Q: What does r2SCAN meta-GGA give for the (130) surface of FeSiB in Cmcm?
A: The work function is 4.95 eV.

Q: What does HSE06 hybrid DFT give for orthorhombic CaZrO3 in Pnma?
A: The calculated direct band gap is 5.64 eV and the calculated band gap in the presence of spin-orbit coupling is 5.63 eV.

Q: What does r2SCAN meta-GGA give for Dy5Ni2Sb in I4/mcm (remark: 4f moments left out)?
A: The magnetic moment per atom is 0.00 μ_B/atom.

Q: What does r2SCAN meta-GGA give for the (311) Ni₂TiIn surface in Fm3̄m, no. 225 (without spin polarization)?
A: The work function is 4.11 eV.

Task: estimate the r²SCANh result for Cs₂CuMnCl₆ in I4/mmm, no. 139 (remark: the magnetic order is undecided).
Answer: magnetic moment per atom 0.40 μ_B/atom

Q: What does r²SCAN+rVV10 give for ErPdSb in F-43m?
A: The formation enthalpy is -1.25 eV/atom.

Task: estimate the r2SCAN meta-GGA result for Cu₂Mn₃TiS₈ in R3̄m, no. 166.
Answer: magnetic moment per atom 0.79 μ_B/atom

Task: estimate the HSE06 hybrid DFT result for orthorhombic Sr₂Si.
Answer: calculated direct band gap 0.82 eV and calculated band gap in the presence of spin-orbit coupling 0.82 eV

Q: What does r2SCAN meta-GGA give for D022-MgAl₃ in I4/mmm, no. 139?
A: The compression modulus is 75 GPa.

Task: estimate the r2SCAN meta-GGA result for Y₂P₄O₁₃ in C2/c, no. 15.
Answer: compression modulus 62 GPa

Q: What does r²SCAN+rVV10 give for NiGa₂ in I4/mmm, no. 139?
A: The mean atomic volume is 14.7 Å^3/atom.

Q: What does r2SCAN meta-GGA give for the (101̄4) KInO₂ surface in R3̄m, no. 166?
A: The ionization potential (IP) is 4.50 eV.

Experiment gives Sc3In (P63/mmc) a saturation moment per atom of 0.038 μB (approximate).
Q: What does r2SCAN meta-GGA give for cubic Sc₃In?
A: The magnetic moment per atom is 0.47 μ_B/atom.

Q: What does r²SCAN+rVV10 give for the (101̄) KZrS₂F surface in P2₁/m, no. 11?
A: The E_surf is 0.36 J/m².

Q: What does r2SCAN meta-GGA give for In2Ga4O9 in P-1?
A: The modulus of rigidity (G) is 66 GPa and the Young's modulus (Y) is 175 GPa.

Task: estimate the r2SCAN meta-GGA result for SrZn₂O₃ in Immm, no. 71.
Answer: formation enthalpy -2.06 eV/atom

Q: What does r2SCAN meta-GGA give for CaCo₂Ga₃ in Cmcm, no. 63?
A: The formation enthalpy is -0.34 eV/atom.

Task: estimate the r²SCAN, quasi-harmonic to first order result for MgBeSi2As4 in I-4.
Answer: thermal expansion coefficient along the c axis at room temperature calculated with r2SCAN 3.9 ×10⁻⁶ K⁻¹

Task: estimate the PBEsol+DMFT at 600 K with a fixed double counting, paramagnetic result for ZrTi₂Ge in P4₂/n, no. 86 (double counting: fixed, bands: pbesol, kelvin: 600).
Answer: gap in the paramagnetic DMFT spectral function 0.0 eV, effective mass enhancement from dynamical mean-field theory 1.22, Sommerfeld coefficient γ per formula unit from DMFT 14.6 mJ/(mol K²), largest long-lived local moment of the paramagnet along a single axis from dynamical mean-field theory 0.29 Bohr magnetons and maximum instantaneous local moment along a single axis (DMFT) 1.68 Bohr magnetons

Task: estimate the r²SCAN+rVV10 result for BaSn3S4 in R-3m.
Answer: compression modulus 57 GPa

Q: What does r2SCAN meta-GGA give for the (110) surface of NaCaYCdF8 in I-4m2?
A: The E_surf is 0.62 J/m².

Task: estimate the HSEsol result for Cu5O2(AsO4)2 in P-1.
Answer: magnetic moment per atom 0.00 μ_B/atom

Task: estimate the r²SCAN+U result for NiAsO₃ in P1, no. 1.
Answer: highest magnetic moment on any atom 1.68 Bohr magnetons, saturation magnetisation μ_0M_s 0.00 T and energy by which FM order is favored over the best competing order -1.6 meV per magnetic atom

Q: What does r²SCAN+D4 give for the (112̄1) C₆O₃N₆ surface in P6₃/m, no. 176?
A: The E_surf is 0.11 J/m².